First-principles data

m-HfO2(-111) (bare, then O exchanged for 2 F, 1.5/nm²), recoil ejection of HfF from the surface, kick along the outward normal to the group HfF as a whole with ligands that it shared with its neighbours, which has 6 Hf-O and 1 F-Hf bonds to the surface and whose Hf lies 1.93 Å below the highest atom, 1.31 nm² cell at 0 K by r2SCAN -> mean partial charge from Bader analysis on the oxygen attached to it before momentum transfer -1.30 e